Simulation summary

- RuBiO3 (Pm-3m), using the CrBiO3 cell parameters: PBEsol+DMFT largest lasting moment of a d shell in the paramagnet 0.470 μB, largest instantaneous moment of a d shell 1.381 μB, mass enhancement of the quasiparticles 1.630
- C10H6O6 (C2/c), under 1.5 GPa pressure: HSE06+D3(BJ) calculated smallest direct gap 3.157 eV
- CsTlF2 (Amm2): optB88-vdW (remark: doubtful: it relaxed to a cell whose proportions differ from the given one's by over 8%) formation energy -2.45 eV per atom
- ordered Mg0.25Zn0.25Hg0.5Se0.25Te0.75 (Aem2): DFT-PBEsol volume 30.7 Å³ per atom
- BeRuSi (I4mm): DFT (r2SCAN) formation energy -0.59 eV per atom
- FeCo4Pd (P6/mmm): rVV10 magnetic moment 1.63 μB per atom
- W4Nb3ReSn4 (Amm2): DFT (r2SCAN) density 11.95 g/cm³, mean distance to the nearest neighbour 2.772 Å, lattice constant a 4.584 Å, lattice constant b 4.587 Å, lattice constant c 22.15 Å, mean distance from the Nb site to its 13 nearest neighbours 2.981 Å
- Ba4YAsO8 (Cmmm): hybrid DFT (HSE06) density 6.222 g/cm³, mean distance to the nearest neighbour 2.177 Å, lattice constant a 5.746 Å, lattice constant b 13.50 Å, lattice constant c 5.790 Å, mean distance from the As site to its 6 nearest neighbours 1.861 Å
- Lu2Mo2C3 (C2/m), (001)-plane biaxial strain: +1.5%: DFT-PBEsol reflectance at 589 nm 48.66 %, refractive index at 589 nm 3.325, extinction coefficient at 589 nm 2.683, refractive index at 193 nm 2.036, extinction coefficient at 193 nm 2.154
- BaGe3O4 (P-62c), (10-10)-plane biaxial strain: +0.8%: evGW@r2SCAN calculated smallest direct gap 3.774 eV
- Ag2CO3 (P21/m): DFT (LDA) electron effective mass 0.77 electron masses
- MoNi2Cu (P4/mmm): DFT (r2SCAN) calculated band gap 0.00 eV